Computed values

| Crystal | Symmetry | Case | Functional | Remark | Result |
|---|---|---|---|---|---|
| HfTiNb2N4 | P2/m | -1% uniaxial strain along [001] | LAK | - | DOS near E$_F$ (about ±0.2 eV) 0.390 states/eV per atom; strain energy per atom 1.464 meV per atom; uniaxial tensile stress (negative in compression) -3.566 GPa |
| PtNiGeSi | Pmc21 | +1.5% shear strain between [001] and [100] | DFT (PBEsol) | - | DOS near E$_F$ (about ±0.2 eV) 0.255 states/eV per atom; strain energy per atom 0.914 meV per atom; σ$_{shear}$ 1.406 GPa |
| Ni$_3$CoN | R3m | - | DFT (PBE) | - | DOS near E$_F$ (about ±0.2 eV) 1.053 states/eV per atom; spin polarization near the Fermi level -19.17 %; largest local magnetic moment (spin contribution) 0.339 Bohr magnetons |
| ZnIn2O4 | I4/mmm | - | AM05 | - | DOS near E$_F$ (about ±0.2 eV) 0.089 states/eV per atom |
| Hf$_4$ZrN$_5$ | R$\bar{3}$m | at 3 GPa | DFT (PBE) | - | DOS near E$_F$ (about ±0.2 eV) 0.299 states/eV per atom |
| PtPd$_2$NiSi$_4$ | Pm | +2% [100] uniaxial strain, lateral dimensions fixed | DFT (PBE) | - | DOS near E$_F$ (about ±0.2 eV) 0.283 states/eV per atom |
| Cr$_2$SbTe | P$\bar{6}$m2 | - | AM05 | - | DOS near E$_F$ (about ±0.2 eV) 0.614 states/eV per atom; Fermi velocity averaged over the Fermi surface 4.056 10⁵ m/s; spin polarization near the Fermi level 28.45 %; largest local magnetic moment (spin contribution) 2.839 Bohr magnetons |
| MnB2VO6 | R-3 | +3.38% shear strain between [11-20] and [1-100] | DFT (PBEsol) | - | DOS near E$_F$ (about ±0.2 eV) 0.428 states/eV per atom; spin polarization near the Fermi level 100 %; largest local magnetic moment (spin contribution) 4.104 Bohr magnetons; strain energy per atom 3.171 meV per atom; σ$_{shear}$ 3.386 GPa |
| NbW3CrN5 | P3m1 | -0.5% biaxial strain in the (0001) plane | DFT (PBE) | - | DOS near E$_F$ (about ±0.2 eV) 0.582 states/eV per atom; spin polarization near the Fermi level 25.51 %; strain energy per atom 1.099 meV per atom; average in-plane stress (σ$_{xx}$ + σ$_{yy}$)/2 (tensile > 0) -3.434 GPa |
| Ag3Ni3Sn2 | R3m | - | DFT (PBEsol) | - | DOS near E$_F$ (about ±0.2 eV) 0.504 states/eV per atom |
| ZrNi | Pm$\bar{3}$m | - | DFT (PBE) | - | DOS near E$_F$ (about ±0.2 eV) 1.159 states/eV per atom; Fermi velocity averaged over the Fermi surface 4.267 10⁵ m/s |
| NbSSe | P$\bar{6}$m2 | - | LDA (VWN) | - | DOS near E$_F$ (about ±0.2 eV) 0.903 states/eV per atom |
| Ta2CN | P3m1 | - | rev-vdW-DF2 | - | DOS near E$_F$ (about ±0.2 eV) 0.571 states/eV per atom; Fermi velocity averaged over the Fermi surface 3.499 10⁵ m/s |
| RuCoNiAl$_6$ | Imm2 | - | DFT (PBEsol) | - | DOS near E$_F$ (about ±0.2 eV) 0.552 states/eV per atom |
| VAl$_2$Ge | P4/mmm | - | DFT (r2SCAN) | - | DOS near E$_F$ (about ±0.2 eV) 0.511 states/eV per atom; Fermi velocity averaged over the Fermi surface 4.702 10⁵ m/s; spin polarization near the Fermi level -3.14 %; largest local magnetic moment (spin contribution) 1.493 Bohr magnetons |
| AuPd$_4$In$_3$ | P$\bar{6}$m2 | at the lattice parameters of AuAg$_4$In$_3$ | DFT (r2SCAN) | doubtful | DOS near E$_F$ (about ±0.2 eV) 0.631 states/eV per atom |
| Ti$_3$CN$_2$ | P$\bar{3}$m1 | +1.5% isotropic strain within the (0001) plane | DFT (PBE) | - | DOS near E$_F$ (about ±0.2 eV) 0.403 states/eV per atom; strain energy per atom 7.603 meV per atom; average in-plane stress (σ$_{xx}$ + σ$_{yy}$)/2 (tensile > 0) 8.176 GPa |
| ZrTa$_4$C$_5$ | R$\bar{3}$m | at 15 GPa | rSCAN | - | DOS near E$_F$ (about ±0.2 eV) 0.256 states/eV per atom |
| MgPd6Au | P4/mmm | +1.5% biaxial strain in the (110) plane | DFT (PBEsol) | - | DOS near E$_F$ (about ±0.2 eV) 1.047 states/eV per atom; strain energy per atom 5.380 meV per atom; average in-plane stress (σ$_{xx}$ + σ$_{yy}$)/2 (tensile > 0) 3.846 GPa |
| Ag$_4$CuNiSn$_2$ | Pm | - | DFT (PBE) | - | DOS near E$_F$ (about ±0.2 eV) 0.362 states/eV per atom |
| MgCd | P3m1 | +4.5% equibiaxial strain in (0001), other strain components zero | DFT (PBE) | doubtful: the k-mesh, or the interpolation on it, may be too coarse | DOS near E$_F$ (about ±0.2 eV) 0.445 states/eV per atom |
| NbWSSe$_3$ | P3m1 | -2% isotropic strain within the (0001) plane | GFN1-xTB (tight binding) | - | DOS near E$_F$ (about ±0.2 eV) 0.817 states/eV per atom; strain energy per atom 6.550 meV per atom; average in-plane stress (σ$_{xx}$ + σ$_{yy}$)/2 (tensile > 0) -2.866 GPa |
| TaWC$_2$ | R$\bar{3}$m | uniaxial [1$\bar{1}$00] strain of -0.8% | DFT (PBEsol) | - | DOS near E$_F$ (about ±0.2 eV) 0.368 states/eV per atom; Fermi velocity averaged over the Fermi surface 7.623 10⁵ m/s; strain energy per atom 1.072 meV per atom; uniaxial tensile stress (negative in compression) -3.953 GPa |
| PdPtTe$_2$ | P$\bar{3}$m1 | uniaxial [1$\bar{1}$00] strain of -1.2% | DFT (PBEsol) | - | DOS near E$_F$ (about ±0.2 eV) 0.505 states/eV per atom; strain energy per atom 0.616 meV per atom; uniaxial tensile stress (negative in compression) -0.760 GPa |